Calculated properties

Task: estimate the r2SCAN on r2SCAN+rVV10 geometries result for a surface Rh atom (bonded to H and 9 Rh; level with the adsorbate-free surface's top heavy atom; one of 2 alike) beside reacted AlHMe2 (split into C2H6Al (on Rh) and H (on Rh)) on bare Rh(111) (coverage 1.01 per nm²) (remark: other products may be lower).
Answer: ground-state q_Bader(Rh) -0.01 e and final-state partial charge on Rh from Bader analysis, including the charge of the core hole -0.12 e